DFT results

Q: What does DFT (r2SCAN) give for orthorhombic Ti₃Si (Pmmn)?
A: The zz component of the Si electric-field-gradient tensor in its principal axis system is -1.65 ×10²¹ V/m² and the silicon electric field gradient (EFG) asymmetry parameter is 0.88.

Q: What does r²SCAN + SOC give for C5H5BBrNO2 (P21/c)?
A: The electronic band gap at the r2SCAN+SOC level is 3.73 eV.

Q: What does DFT (r2SCAN) give for rhombohedral Sr₂RhNbO₆ (R3̄)?
A: The number of electrons in occupied 4d states per Rh atom is 7.2, the mean energy of the filled rhodium 4d states measured from the valence band edge is -2.68 eV, the number of electrons in occupied 4d states per Nb atom is 2.7, the mean energy of the filled niobium 4d states measured from the valence band edge is -5.12 eV, the number of electrons in occupied 2p states per O atom is 5.0 and the mean energy of the filled oxygen 2p states measured from the valence band edge is -3.78 eV.

Q: What does r²SCAN+rVV10 give for LaGaP (C2/m)?
A: The worst-axis resistivity scaling figure of merit ρ_0 × λ is 55.2 ×10⁻¹⁶ Ω m².

Task: estimate the DFT (r2SCAN) result for hexagonal CaCuSb (P6₃/mmc).
Answer: colour parameter L* 79, a* (CIELAB colour) -1, color parameter b* 1 and C* (CIELAB color) 2

Task: estimate the DFT (r2SCAN) result for hexagonal PbTaSe₂ (P6̄m2).
Answer: ⟨V_Bader⟩(Pb) 29.1 Å³, ⟨V_Bader⟩(Ta) 14.5 Å³ and ⟨V_Bader⟩(Se) 25.1 Å³

Task: estimate the DFT (r2SCAN) result for ScRuSbO6 (P42nm).
Answer: magnetization M 0.00 Bohr magnetons per atom

Q: What does r²SCAN+U give for trigonal NaBaNpBr₆ (P3̄1c)?
A: The calculated smallest valence-to-conduction band separation at the same k-point is 2.81 eV and the calculated E_g^SOC is 2.75 eV.